First-principles data

Task: estimate the rVV10 result for a sheet of VPt2S4Te2 [C2/m] (1 layer).
Answer: energy of cleavage 0.46 J/m^2

Q: What does HISS give for a film, in (100) orientation, of Ta4W (≈7-Å-thick layer, film plane {210} in the underlying cubic frame, outermost Ta exchanged for Mo)?
A: The work function is 4.21 eV.

Q: What does DFT-HSE06 give for a neutral Co-on-Si antisite (site 1 of 5) in CoNi4Si10 [C2/m] (45-atom cell, from the pure elements) (remark: doubtful: it includes the strain energy of another functional's geometry)?
A: The formation enthalpy is 0.65 eV.

Q: What does DFT-r2SCAN give for the (010) surface of Rb2TiBr4I2 [C2/m, no. 12] (t_film = 15.0 Å)?
A: The electron affinity χ is 4.84 eV.

Task: estimate the DFT-r2SCAN result for a cobalt-on-palladium substitution (Co(Pd)) in ZrRhPdAu [Pmmm, no. 47] (1/8 substitution).
Answer: substitution energy 0.97 eV

Task: estimate the DFT-PBEsol result for the (110) surface of Ti5In4 [I4/mmm, no. 139] (t_film = 7.1 Å).
Answer: work function 4.33 eV

Task: estimate the HSE03 result for a neutral hydrogen interstitial (H(i)) in BaAu2GaAl [I-4m2, no. 119] (25-atom simulation cell).
Answer: density of states N(E) averaged over approximately EF ± 0.4 eV 0.430 states/eV per atom

Q: What does DFT-r2SCAN give for the (11-20) surface of Ba2NiCu [R3m, no. 160] (t_film = 6.4 Å)?
A: The work function is 2.42 eV.

Task: estimate the DFT-HSE06 result for Sc2PdCu [P4/mmm].
Answer: density of states N(E) averaged over approximately EF ± 0.2 eV 0.587 states/eV per atom and average band velocity magnitude at EF 5.884 10⁵ m/s

Q: What does DFT-r2SCAN give for the (001) surface of CoGa2 [Cmcm, no. 63] (t_film = 22.4 Å)?
A: The density of states N(E) averaged over approximately EF ± 0.2 eV is 0.424 states/eV per atom.

Task: estimate the DFT-HSE06 result for a gallium-on-magnesium substitution (Ga(Mg)) in MgHgSe2 [I-42d, no. 122] (1/10 substitution).
Answer: theoretical largest eigenvalue gap in the neighborhood of the Fermi level 1.439 eV and theoretical energy of the lowest unoccupied state relative to the highest occupied state 0.000 eV

Q: What does DFT-PBEsol give for Y2Cu3Al2 [C2/m, no. 12]?
A: The polycrystalline transverse sound velocity is 2.625 km s⁻¹ and the elastic Debye temperature θD is 335.2 K.

Q: What does LAK give for a neutral indium vacancy (V(In)) in KInH [R-3m, no. 166] (24-atom simulation cell) (remark: doubtful: the moment doesn't fit the electron count, so bands are partly filled on this k-mesh)?
A: The theoretical energy of the lowest unoccupied state relative to the highest occupied state is 0.000 eV.

Q: What does PET-OMAD-S (machine-learned potential) give for a neutral barium vacancy (V(Ba)) in BaAg2SiSe2Te2 [C2, no. 5] (32-atom simulation cell, with respect to the elemental phases)?
A: The formation enthalpy is 4.81 eV.

Task: estimate the DFT-HSE06 result for FeIr2 [C2/m] (remark: not the ground state).
Answer: density of states N(E) averaged over approximately EF ± 0.2 eV 0.599 states/eV per atom, spin polarization near EF 1.84 % and largest on-site spin moment 3.483 Bohr magnetons

Task: estimate the DFT-HSE06 result for In substituting for Mg (next to 4 Au, 4 Ir and 6 Mg) in Mg3IrAu2 [P4/mmm] (1 in 12).
Answer: density of states N(E) averaged over approximately EF ± 0.4 eV 0.222 states/eV per atom